First-principles data

AcCuF6 [C2/m]; HISS; net moment 0.00 μB/atom